Simulation summary

| formula | space group | system | functional | remark | isotropic ²⁹Si hyperfine coupling a [MHz] | axial ²⁹Si hyperfine coupling b (A∥ = a + 2b) [MHz] |
|---|---|---|---|---|---|---|
| Si-I | - | Se_Si-N_Si associate, charge 0, spin 1/2, about C3v symmetry, nucleus: Si with 4 Si at 2.35 to 2.41 Å, 5.91 Å from the atom with the most spin, mean of 6 alike | PBEsol on HSE06 geometries | the cell is far too small for this state; sensitive to the k-mesh; the isotropic part lacks core polarization | -13.5 | -0.47 |
| zinc blende SiC | - | Sc_Si, 3C polytype, charge 0, spin 1/2, about C3v symmetry, nucleus: Si with 4 C at 1.88 to 1.89 Å, 3.3 Å from the atom with the most spin, mean of 3 alike | HSE06 | the isotropic part lacks core polarization | 2.63 | -0.38 |
| baddeleyite-type HfO₂ | - | Si_Hf-Lu_Hf associate, charge 0, spin 1/2, about C1 symmetry, nucleus: Si with 5 O at 1.67 to 1.84 Å, part of the defect, 2.95 Å from the atom with the most spin | PBEsol on HSE06 geometries | a lower, rearranged state exists; the isotropic part lacks core polarization | 16.3 | -0.39 |
| beta-Ga₂O₃ | #12 | Si_Ga-C_O associate, charge 0, spin 1/2, on the Ga site with 4 O at a mean 1.84 Å and the O site with 3 Ga at a mean 1.87 Å, about C1 symmetry, nucleus: Si with 3 O at 1.67 to 1.68 Å and 1 C at 1.77 Å, part of the defect, 1.77 Å from the atom with the most spin | DD-PBE0 on HSE06 geometries | the isotropic part lacks core polarization | 47.0 | -2.36 |
| beta-Si3N4 | P63/m | Al on Si's site next to Hf on Si's site, charge 0, spin 1/2, about Cs symmetry, nucleus: Si with 4 N at 1.73 to 1.75 Å, 3.26 Å from the atom with the most spin, mean of 2 alike | r2SCAN on HSE06 geometries | the isotropic part lacks core polarization | 5.08 | -0.47 |
| α-Al₂O₃ | #167 | Si_Al-C_Al associate, charge +1, spin 1/2, about C3 symmetry, nucleus: Si with 6 O at 1.77 to 1.87 Å, part of the defect, 3.58 Å from the atom with the most spin | PBEsol on HSE06 geometries | the isotropic part lacks core polarization | -1.27 | -0.25 |
| monoclinic ZrO₂ | - | Si_Zr-C_O associate, charge -1, spin 1/2, on the O site with 4 Zr at a mean 2.21 Å, about C1 symmetry, nucleus: Si with 3 O at 1.66 to 1.73 Å and 1 C at 1.86 Å, part of the defect, 1.86 Å from the atom with the most spin | PBEsol on HSE06 geometries | this charge is never the stable one; the isotropic part lacks core polarization | 40.5 | -1.36 |
| zinc-blende SiGe | F-43m | Zn on Si's site, an ordered alloy, charge 0, spin 1, about C3v symmetry, nucleus: Si with 4 Ge at 2.39 to 2.41 Å, 4.68 Å from the atom with the most spin, mean of 3 alike | HSE06 | probably depends on the cell's size; the isotropic part lacks core polarization | -1.26 | -1.15 |
| zinc blende GaAs | - | Si_Ga-N_As associate, charge 0, spin 1/2, about Cs symmetry, nucleus: Si with 1 N at 1.83 Å and 3 As at 2.45 to 2.46 Å, part of the defect and with the most spin | PBEsol on HSE06 geometries | this charge is never the stable one; probably depends on the cell's size; the isotropic part lacks core polarization | -255 | -1.68 |
| hafnon (HfSiO₄) | - | La_Hf-F_O associate, charge -1, spin 1/2, about Cs symmetry, nucleus: Si with 3 O at 1.64 to 1.65 Å and 1 F at 1.85 Å, with the most spin | r2SCAN on HSE06 geometries | this charge is never the stable one; the isotropic part lacks core polarization | -624 | -38.7 |
| low quartz (SiO₂) | - | Zr_Si-S_O associate, charge -1, spin 1/2, about C1 symmetry, nucleus: Si with 4 O at 1.60 to 1.62 Å, 5.05 Å from the atom with the most spin | r2SCAN on HSE06 geometries | the isotropic part lacks core polarization | -15.0 | -0.60 |
| zircon-type ZrSiO₄ | - | Y_Zr-Al_Si associate, charge -1, spin 1/2, about Cs symmetry, nucleus: Si with 4 O at 1.62 to 1.63 Å, 3.51 Å from the atom with the most spin, mean of 2 alike | DD-PBE0 on HSE06 geometries | the isotropic part lacks core polarization | 1.24 | -0.33 |